{"formula": "tetragonal Ga₂GeTe(110)", "sg": "I4̄2d", "case": "16.8 Å film", "xc": "DFT (r2SCAN)", "surface energy γ [J/m^2]": 0.61}
{"formula": "tetragonal Pd₄Ag₃ intermetallic", "sg": "I4/mmm", "case": "(101) facet, 8.3 Å film", "xc": "SG4", "remark": "doubtful: it includes the strain energy of another functional's geometry", "surface energy γ [J/m^2]": 1.62}
{"formula": "tetragonal Co₂Ni₃ intermetallic", "sg": "I4/mmm", "case": "(101) facet, 9.7 Å film", "xc": "EAM (force field)", "surface energy γ [J/m^2]": 2.98}
{"formula": "ScSbTe", "sg": "Pnma", "case": "(001) surface, 14.5 Å film", "xc": "hybrid DFT (HSE06)", "remark": "doubtful: it includes the strain energy of another functional's geometry", "surface energy γ [J/m^2]": 0.49}
{"formula": "Sr2Ca2In2N", "sg": "I41/amd", "case": "(110) surface, 3.6 Å film", "xc": "hybrid DFT (HSE06)", "remark": "doubtful: it includes the strain energy of another functional's geometry", "surface energy γ [J/m^2]": 0.60}
{"formula": "tetragonal La₅Ag₄Al intermetallic", "sg": "P4/mmm", "case": "(101) facet, 11.0 Å film", "xc": "HISS", "remark": "doubtful: it includes the strain energy of another functional's geometry", "surface energy γ [J/m^2]": 1.04}
{"formula": "tetragonal Hf₅TaFe₄ intermetallic", "sg": "P4/mmm", "case": "(110) facet, 4.4 Å film", "xc": "PET-OMat-S (machine-learned potential)", "surface energy γ [J/m^2]": 1.86}
{"formula": "hexagonal lanthanum iridium tin germanide (La₃IrSn₃Ge₂)", "sg": "P6̄2m", "case": "(101̄0) facet, 19.8 Å film", "xc": "BLYP", "remark": "doubtful: it includes the strain energy of another functional's geometry", "surface energy γ [J/m^2]": 0.35}
{"formula": "Gadox (GOS)", "case": "(101̄1) facet, 8.9 Å film", "xc": "DFT (PBEsol)", "surface energy γ [J/m^2]": 1.64}
{"formula": "PdNi4", "sg": "I4/m", "case": "(110) surface, 12.0 Å film", "xc": "HSE03", "remark": "doubtful: it includes the strain energy of another functional's geometry", "surface energy γ [J/m^2]": 1.51}
{"formula": "cubic Pd₄Al intermetallic", "sg": "P2₁3", "case": "(001) facet, 9.9 Å film", "xc": "HISS", "remark": "doubtful: it includes the strain energy of another functional's geometry", "surface energy γ [J/m^2]": 1.52}
{"formula": "rhombohedral GeSi₆C(112̄0)", "sg": "R3m", "case": "3.7 Å film", "xc": "DFT (PBEsol)", "surface energy γ [J/m^2]": 0.96}
{"formula": "hexagonal scandium zinc telluride (Sc₆ZnTe₂)", "sg": "P6̄2m", "case": "(101̄0) facet, 13.3 Å film", "xc": "hybrid DFT (HSE06)", "remark": "doubtful: it includes the strain energy of another functional's geometry", "surface energy γ [J/m^2]": 0.88}
{"formula": "tetragonal ordered IrIn₀.₂Al₀.₈(101)", "sg": "P4/mmm", "case": "8.8 Å film", "xc": "optPBE-vdW", "remark": "doubtful: it includes the strain energy of another functional's geometry", "surface energy γ [J/m^2]": 2.47}
{"formula": "VNi2Zn", "sg": "P4/mmm", "case": "(110) surface, 7.2 Å film", "xc": "DFT (PBEsol)", "surface energy γ [J/m^2]": 2.49}
{"formula": "hexagonal cerium palladium phosphide (CePdP)", "sg": "P6₃/mmc", "case": "(112̄0) facet, 6.2 Å film", "xc": "PET-OMat-S (machine-learned potential)", "surface energy γ [J/m^2]": 1.11}
{"formula": "trigonal MgZn₂SSe₂(112̄0)", "sg": "P3m1", "case": "8.0 Å film", "xc": "PET-MAD-S 1.6 (machine-learned potential)", "surface energy γ [J/m^2]": 0.45}
{"formula": "tetragonal ordered Cd₀.₅Zn₀.₅S(100)", "sg": "P4̄m2", "case": "13.8 Å film", "xc": "DFT (PBEsol)", "surface energy γ [J/m^2]": 0.46}
{"formula": "MgIrZn", "sg": "I4mm", "case": "(110) surface, 17.8 Å film", "xc": "DFT (PBEsol)", "surface energy γ [J/m^2]": 1.63}
{"formula": "orthorhombic lanthanum nickel germanide (La₃Ni₃Ge₂)", "sg": "Cmcm", "case": "(110) facet, 7.8 Å film", "xc": "optB88-vdW", "remark": "doubtful: it includes the strain energy of another functional's geometry", "surface energy γ [J/m^2]": 1.34}
{"formula": "Nb3W2Mo2", "sg": "R-3m", "case": "(10-11) surface, 11.5 Å film", "xc": "DFT (PBEsol)", "surface energy γ [J/m^2]": 3.52}
{"formula": "tetragonal TaAl₆ intermetallic", "sg": "I4/mmm", "case": "(001) facet, 14.3 Å film", "xc": "EAM (force field)", "surface energy γ [J/m^2]": 0.91}
{"formula": "tetragonal CaPd₂InGa intermetallic", "sg": "P4/nmm", "case": "(100) facet, 6.5 Å film", "xc": "HSEsol", "remark": "doubtful: it includes the strain energy of another functional's geometry", "surface energy γ [J/m^2]": 1.02}
{"formula": "monoclinic Y₄CTe₂(001)", "sg": "C2/m", "case": "7.3 Å film", "xc": "DFT (PBEsol)", "surface energy γ [J/m^2]": 0.59}
{"formula": "hexagonal LaRu intermetallic", "sg": "P6₃/mmc", "case": "(112̄0) facet, 4.9 Å film", "xc": "DFT (r2SCAN)", "surface energy γ [J/m^2]": 1.00}
{"formula": "tetragonal calcium tantalum germanide (CaTaGe)", "sg": "P4/nmm", "case": "(101) facet, 3.6 Å film", "xc": "optPBE-vdW", "remark": "doubtful: it includes the strain energy of another functional's geometry", "surface energy γ [J/m^2]": 1.61}
{"formula": "tetragonal Y₄AsTe₃(100)", "sg": "I4/mmm", "case": "12.0 Å film", "xc": "rev-vdW-DF2", "remark": "doubtful: it includes the strain energy of another functional's geometry", "surface energy γ [J/m^2]": 0.57}
{"formula": "tetragonal CaSc₄Ni₅ intermetallic", "sg": "P4/mmm", "case": "(101) facet, 12.4 Å film", "xc": "optB88-vdW", "remark": "doubtful: it includes the strain energy of another functional's geometry", "surface energy γ [J/m^2]": 1.94}
{"formula": "NaYTl2Cl6", "sg": "R-3", "case": "(11-20) surface, 15.0 Å film", "xc": "DFT (r2SCAN)", "surface energy γ [J/m^2]": 0.29}
{"formula": "orthorhombic magnesium manganese selenide (Mg₂MnSe₃)", "sg": "Imm2", "case": "(100) facet, 4.2 Å film", "xc": "PET-OMat-S+D3(BJ) (machine-learned potential)", "remark": "not the ground state", "surface energy γ [J/m^2]": 0.57}
{"formula": "ReB2-type RuB2", "sg": "P63/mmc", "case": "(10-10) surface, 10.0 Å film", "xc": "hybrid DFT (HSE06)", "remark": "doubtful: it includes the strain energy of another functional's geometry", "surface energy γ [J/m^2]": 2.35}
{"formula": "trigonal tin mercury sulfide (SnHgS₂)", "sg": "P3̄m1", "case": "(112̄0) facet, 7.3 Å film", "xc": "DFT (PBEsol)", "surface energy γ [J/m^2]": 0.34}